{"compound": "tetragonal (P42/nmc) ZrO2 with La on 6.25% of the cation sites and V on 6.25% of the cation sites", "system": "stress-free, one quasi-random Zr28La2V2O64 cell", "method": "HSE06 on r²SCAN+rVV10 geometries", "remark": "the same calculation in r2SCAN+rVV10 missed its lab check", "ΔE relative to the monoclinic phase [meV per formula unit]": -0.5}